Calculations on CsRbPb2Br6 (P4/mmm) with PET-OMAD-S (machine-learned potential) yield an energy of mixing from CsPbBr3 and RbPbBr3 in the Pm-3m structure of -0.038 meV/atom.